Calculated properties

PBEsol on r²SCAN geometries predicts that copper diffusion by exchange with a vacancy in TiC (Fm-3m, no. 225) (substituting for Ti, as a complex with a vacant Ti site) (remark: not checked against measurements) has a vacancy–solute binding energy, positive for attraction of 2.00 eV.
B3LYP-D4/C-PCM gives the intermediate in the aqueous cleavage of the Si-O bond of Si(OH)3-OSi(OH)3 (a cluster model of SiO2) by water (4 further explicit waters, in pure water, associative path; at this point: adduct) a Si–O(leaving group) distance of 1.807 Å.
DFT-r2SCAN predicts that GaN (wurtzite), La content 16.7% of cation sites (film orientation (0001), +2% biaxial strain, Ga40La8N48 simulation cell, one quasi-random structure) (remark: not checked against measurements) has an a of 3.388 Å and a c lattice parameter of 5.271 Å.
optB88-vdW//rev-vdW-DF2 predicts that Hf(HCl)NCl3 on the mixed hafnium/nitrogen-terminated HfN (100) surface (remark: the same calculation in rev-vdW-DF2 missed its lab check; the program warned about an electronic state) has a formation energy ΔE_f with respect to solid hafnium and gaseous HCl, NH3 and H2 of -9.37 eV.
transition-state theory on rev-vdW-DF2//r²SCAN+rVV10 predicts that HfCl4 adsorbed on a full inhibitor layer of butyl(dimethylamino)dimethylsilane (bound by SiMe2(nBu)(NMe2) + H* → SiC6H15* + C2H7N; 2.1 per nm²), less one molecule per cell, on amorphous SiO2 with 4.1 OH per nm² (1.45 nm² cell, gas at 10 Pa) (remark: not checked against measurements; one patch of a glass that a learned potential made; the slab has a lower form; with estimated vibrations) has a log10 of the equilibrium site occupancy (fraction of sites) by the intact molecule at 250 °C, neglecting reactions of -6.2.
HSE06 (partly with r²SCAN force constants) + T-matrix and Boltzmann transport gives the point defect Zn_Zr in monoclinic ZrO2 (BTE-RTA, T = 300 K, q = -2, n_def = 1e20 cm⁻³, carrier-phonon scattering not included) (remark: the same calculation in r2SCAN missed its lab check on dopants that give free carriers; the defect's scattering is probably a little low; the host's anharmonic force constants fit less well than usual) a frequency up to which the spectral thermal conductivity integrates to 50% of κ_lat of 2.6 THz and a cutoff phonon mean free path for 50% accumulation of κ_lat of 23 nm.
DFT-r2SCAN predicts that Tl-doped SiGe (F-43m, 3.7×10²⁰ cm⁻³, 1.56% of Ge sites substituted) (ordered alloy, periodic array of neutral dopants, at the undoped r2SCAN lattice, no spin-orbit coupling) (remark: the same calculation in HSE06 missed its lab check) has a m_opt (pristine host, rigid-band model, equal hole density) of 0.298 mₑ and an unscreened plasma frequency ħω_p (rigid-band model of the undoped host, same hole density) of 1.30 eV.
DFT (LDA) predicts that a 5-layer stack of BN in Ab Bc Ab Ba Ab stacking (sites labeled bottom to top, uppercase for anions and lowercase for cations) (remark: not checked against measurements; the LDA lacks long-range dispersion) has an interlayer E_bind (per interface) of 10.18 meV/Å².
detailed balance with unit sticking on RPBE//rev-vdW-DF2 predicts that Ru(C2H5)Cp(CO)2 adsorbed on Ru(10-15) (remark: the same calculation in rev-vdW-DF2 missed its lab check on binding energies) has a log10(k_des/s⁻¹) at 200 °C of 11.6, a log10(k_des/s⁻¹) at 300 °C of 13.0 and a log10(k_des/s⁻¹) at 400 °C of 14.0.
LAK on r²SCAN geometries gives a Zn atom (bonded to 4 O; 3.70 Å from the defect) at interstitial H (charge -1; as H on metal; nearest metals Zn at 1.8 Å, In at 1.9 Å, In at 2.8 Å, Zn at 3.1 Å and Ga at 3.3 Å) in a-In–Ga–Zn–O with cation ratio In:Ga:Zn = 3:1:2 (remark: such values missed their lab check; a learned potential made the glass; usually not the lowest form at this charge) a ⁶⁷Zn C_Q of -26.7 MHz.
r²SCAN + transition-state theory with r²SCAN vibrations predicts that the point defect Si_i in ScSi (Cmcm, no. 63) (remark: this method missed its lab check on diffusion in compounds) has a base-10 logarithm of the c-axis defect diffusivity in cm²/s at 300 °C of -13.2.
ωB97M-V//ωB97X-D3(BJ) gives the gas-phase dissociation MoOCl⁻ → MoO + Cl⁻ (remark: not checked against measurements; a ground state's spin is unsure) a ΔE_diss(0 K) of 2.68 eV.
rev-vdW-DF2//r²SCAN+rVV10 gives the reaction Al(NMe2)* + 2 F* → Al vacancy + AlF2(NMe2)(g) at a top Al atom (originally bonded to 5 F) on α-AlF3(01-12) at its fivefold-coordinated site (1.92 nm² slab cell) (remark: not checked against measurements; a state may be metastable) an energy cost of releasing the etch product from the surface into the gas phase of 4.44 eV.
DFT-r2SCAN predicts that fcc-Ir(111)/F/fcc-Ir(111) with an interfacial F areal density of 3.5 nm⁻² (stack given from the bottom upwards, close-packed rows parallel, two leads in alignment) (remark: an idealized interface) has a net areal charge of the F from Bader (QTAIM) partitioning of -2.1 e/nm².
r²SCAN+rVV10//rev-vdW-DF2 gives SiH3CH3 on Si-terminated MnP-type RhSi(011), axes b < a < c (remark: the same calculation in rev-vdW-DF2 missed its lab check) a ΔE_ads (negative for stable adsorption) of -0.58 eV and a formation energy referenced to gas-phase CH4, SiH4 and H2 of -0.33 eV.
ωB97M-V//ωB97X-D3(BJ) gives gaseous Pt(CO)2 (name: dicarbonylplatinum) a C 2p contribution to the orbital occupied by the extra electron at the optimized anion geometry of 64 %, an O 2p contribution to the orbital occupied by the extra electron at the optimized anion geometry of 23 %, a fraction of the excess-electron orbital not spanned by the occupied free-atom shells at the anion equilibrium geometry of 13 % and an rms radius of the anion orbital holding the extra electron after geometry relaxation of 2.5 Å.